Simulation summary

C-type lanthanum sesquioxide, substitutional B on the O site / r2SCAN with HSE06 band edges (remark: r2SCAN misplaces the host's 4f levels; a charge may not be stable; the host's gap may be too narrow; the carriers probably lie mostly on the host's atoms) / (+3/+2) defect level above the top of the valence band: 3.33 eV / (+3/+2) defect level below the bottom of the conduction band: 1.59 eV
hafnium zirconate (Pc), H interstitial defect complexed with substitutional Al on the Zr site, net spin 1 μB at charge -1 and 0 μB at charge -2, in a metastable form at charge -2 / HISS (remark: one charge is never the lowest (negative U); the host itself traps this carrier about as well; this method missed its lab check) / (-1/-2) defect level above the top of the valence band: 6.35 eV / (-1/-2) defect level below the bottom of the conduction band: 0.15 eV
elemental silicon-I, substitutional Zn impurity complexed with a substitutional Zn impurity, in its lowest form at each charge / DFT-r2SCAN / (-1/-2) defect level above the top of the valence band: 0.45 eV / pressure dependence of the (-1/-2) level above E$_V$, d(E$_T$ − E$_V$)/dP: 2 meV/GPa / pressure dependence of the (-1/-2) level depth below E$_C$, d(E$_C$ − E$_T$)/dP: -20 meV/GPa
rhombohedral barium metatitanate, substitutional Si on the Ba site / r2SCAN with HSE06 band edges (remark: the host's gap is unsure) / (+2/0) defect level above the top of the valence band: 3.14 eV / (+2/0) defect level below the bottom of the conduction band: 0.82 eV
Al$_3$InAs$_4$ (P$\bar{4}$3m), substitutional Sr on the Al site, an ordered alloy / r2SCAN with HSE06 band edges + a polaron self-interaction correction (remark: this method missed its lab check) / (0/-1) defect level above the top of the valence band: 0.61 eV / (0/-1) defect level below the bottom of the conduction band: 1.54 eV
ceria (CeO2) (Fm-3m), vacancy of O, net spin 1 μB at charge +1 and 2 μB at charge 0 / HISS (remark: this method missed its lab check) / (+1/0) defect level above the top of the valence band: 3.06 eV / (+1/0) defect level below the bottom of the conduction band: 1.21 eV
wurtzite zinc monoxide, O vacancy complexed with substitutional Ag on the Zn site, in its lowest form at each charge / DFT-HSE06 (remark: not checked against measurements) / (+1/-1) defect level above the top of the valence band: 1.69 eV / pressure dependence of the (+1/-1) level above E$_V$, d(E$_T$ − E$_V$)/dP: -51 meV/GPa / pressure dependence of the (+1/-1) level depth below E$_C$, d(E$_C$ − E$_T$)/dP: 67 meV/GPa
Zn$_4$SeS$_3$ (P$\bar{4}$3m), substitutional Ag on the Zn site, an ordered alloy / DFT-HSE06 (remark: less sure for a partly filled d or f shell; the host's gap may be too narrow) / (0/-1) defect level above the top of the valence band: 0.65 eV / (0/-1) defect level below the bottom of the conduction band: 2.38 eV
CH$_3$ at an selenium site in freestanding monolayer 2H-MoSe$_2$ / dielectric-dependent range-separated hybrid r2SCAN (remark: the same atoms are lower as another defect; such values missed their lab check) / (+1/0) defect level above the top of the valence band: 1.25 eV / (+1/0) defect level below the bottom of the conduction band: 1.19 eV / (+1/0) charge transition level relative to the vacuum level: -4.74 eV / (0/-1) defect level above the top of the valence band: 2.06 eV / (0/-1) defect level below the bottom of the conduction band: 0.38 eV / (0/-1) charge transition level relative to the vacuum level: -3.93 eV
B3 aluminium arsenide, Al vacancy complexed with substitutional Si on the Al site, in its lowest form at each charge / DD-r2SCAN (remark: not checked against measurements) / (-1/-2) defect level above the top of the valence band: 1.24 eV / pressure dependence of the (-1/-2) level above E$_V$, d(E$_T$ − E$_V$)/dP: -4 meV/GPa / pressure dependence of the (-1/-2) level depth below E$_C$, d(E$_C$ − E$_T$)/dP: -14 meV/GPa
cubic strontium titanium trioxide, substitutional Mn on the Sr site / r2SCAN with HSE06 band edges (remark: less sure for a partly filled d or f shell; the host's gap is unsure; this method missed its lab check) / (+2/+1) defect level above the top of the valence band: 1.42 eV / (+2/+1) defect level below the bottom of the conduction band: 1.91 eV / (+1/0) defect level above the top of the valence band: 2.13 eV / (+1/0) defect level below the bottom of the conduction band: 1.20 eV
c-boron nitride, substitutional Si on the B site complexed with substitutional C on the N site, in its lowest form at each charge / DFT-r2SCAN (remark: one charge would lose its carrier to a band; not checked against measurements) / (+1/0) defect level above the top of the valence band: -0.29 eV / pressure dependence of the (+1/0) level above E$_V$, d(E$_T$ − E$_V$)/dP: 0 meV/GPa / pressure dependence of the (+1/0) level depth below E$_C$, d(E$_C$ − E$_T$)/dP: 3 meV/GPa